r²SCAN gives Ta<sub>3</sub>VMn<sub>8</sub> (P3m1) a ΔH<sub>f</sub> of 0.0 eV per atom. r2SCAN+rVV10 gives ZrAs<sub>2</sub>Se<sub>5</sub> (Pnma) a ΔH<sub>f</sub> of -0.7 eV per atom. r2SCAN+rVV10 gives Cu<sub>3</sub>In<sub>2</sub>Ga<sub>3</sub>P<sub>2</sub>S<sub>6</sub> (I-43m) a total magnetic moment per atom of 0.0 μB per atom. r2SCAN+U predicts that Mg<sub>2</sub>Mn<sub>2</sub>VO<sub>5</sub> (Immm) has an average volume per atom of 10 Å3/atom.